Within r2SCAN+rVV10, a surface O atom (bonded to 2 Hf, and to Mo of the adsorbate; 0.1 Å below the adsorbate-free surface's top heavy atom) beside intact adsorbed MoF6 on hydroxylated (001) face of monoclinic-phase HfO2 bearing 7.6 bridging OH groups per square nanometer (0.95 nm⁻² coverage) (remark: at best metastable, as a reacted form is lower) is found to have a length of the shortest oxygen–hafnium bond of 2.13 Å, an O-Hf bond length (max) of 2.18 Å and a surface–adsorbate O–Mo bond length of 1.88 Å.